Calculated properties

compound & case & theory & double donor level (2+/+) above E$_v$ [eV] & double donor level (2+/+) below E$_c$ [eV] & donor level (+/0) above E$_v$ [eV] & donor level (+/0) below E$_c$ [eV] & acceptor level (0/-) above E$_v$ [eV] & acceptor level (0/-) below E$_c$ [eV] \\
\hline
bixbyite yttrium oxide & Al–Zr defect pair (Al$_\text{Y}$–Zr$_\text{Y}$) & HSE06 hybrid DFT & 0.66 & 5.00 & 5.03 & 0.62 & 5.32 & 0.34 \\